SevenNet-l3i5 (machine-learned potential) predicts that Ba4Br2GeTe [P2/m] has a G_VRH of 10.50 GPa, a VRH Young's modulus of 27.34 GPa, a maximum phonon frequency at Γ (simulation cell) of 117.3 cm-1, a Poisson's ratio from the Hill-averaged bulk and shear moduli of 0.302, a polycrystalline longitudinal sound velocity of 2.848 km/s and a transverse elastic wave velocity in the polycrystal of 1.516 km/s. GGA-PBEsol predicts that Ga2In3P4Sb [R3m] has a G_VRH of 31.85 GPa, a VRH Young's modulus of 81.90 GPa, an elastic modulus C11 of 110.8 GPa, an elastic modulus C12 of 39.69 GPa, an elastic modulus C13 of 35.38 GPa and an elastic modulus C33 of 131.3 GPa. MACE-MPA-0+D3(BJ) (machine-learned potential) gives Al3GaO12Y4 [P-1] a G_VRH of 108.2 GPa, a VRH Young's modulus of 273.5 GPa, a maximum phonon frequency at Γ (simulation cell) of 713.8 cm-1, a ΔE_mix vs. Pnma YGaO3 and Pnma YAlO3 of 5.828 meV/atom, a Poisson's ratio from the Hill-averaged bulk and shear moduli of 0.264 and a polycrystalline longitudinal sound velocity of 7.821 km/s. MACE-MPA-0 (machine-learned potential) predicts that CdSSe2TeZn3 [Ima2] has a G_VRH of 19.92 GPa, a VRH Young's modulus of 52.47 GPa, a maximum phonon frequency at Γ (simulation cell) of 242.9 cm-1, a ΔE_mix vs. Amm2 Cd4SSe2Te and Amm2 Zn4SSe2Te of 13.35 meV/atom, a Poisson's ratio from the Hill-averaged bulk and shear moduli of 0.317 and a polycrystalline longitudinal sound velocity of 3.846 km/s.